{"compound": "TaNb3B2C2", "space_group": "Cm", "method": "N12", "calculated bandgap [eV]": 0.0}
{"compound": "Cs2Na2PoTe", "space_group": "Imma", "method": "PET-MAD-S 1.6 (machine-learned potential)", "transverse acoustic velocity vT in polycrystalline form [km/s]": 1.304, "Debye temperature (elastic) [K]": 125.2}